Computed values

| formula | symmetry | theory | remark | result |
|---|---|---|---|---|
| ordered Ge0.5Si0.5 | #186 | HSE06 | - | net spin moment 0.0 Bohr magnetons per atom |
| BFN | #123 | r2SCAN | - | theoretical VBM–CBM gap 1.4 eV |
| CsCaAuHg3 | P3m1 | PBEsol | - | E_form -0.4 eV atom⁻¹ |
| Lu2CCl2 | #156 | r²SCAN+rVV10 | - | net spin moment 0.0 Bohr magnetons per atom |
| Ba2Y5Mg6 | I4/mmm | PBEsol | - | mean atomic volume 30 Å3/atom |
| VBiSr2O6 | #36 | r2SCAN | - | mean atomic volume 17 Å3/atom |
| Tc2TiZr2 | #139 | linear response in PBEsol | - | electron-phonon coupling constant λ 0.95 |
| CdSrO2 | #186 | r²SCAN with independent particles and r²SCAN's gap | - | high-frequency dielectric constant ε_∞ in the independent-particle approximation 4.30; polarization anisotropy of the absorption onset 0.11 eV |
| LaKCs2Cl6 | #225 | r²SCAN+rVV10 | - | mean atomic volume 37 Å3/atom |
| Pr2ScRhO6 | P21/c | HSE06 | 4f levels left out | theoretical minimum direct band gap 3.68 eV |
| ScBH | #166 | r²SCAN+rVV10 | - | mean atomic volume 9 Å3/atom |
| Zr2CCl2 | #164 | r²SCAN+rVV10 | - | E_form -1.8 eV atom⁻¹ |
| In3Ba | #221 | PBE | - | net spin moment 0.0 Bohr magnetons per atom |
| Pt2RaO4 | #2 | r2SCAN | the magnetic order is undecided | net spin moment 0.0 Bohr magnetons per atom |
| NaAs4O6Br | #191 | r²SCAN+rVV10 | - | E_form -1.4 eV atom⁻¹ |
| SnPt2Sc | #225 | PBEsol | - | net spin moment 0.0 Bohr magnetons per atom |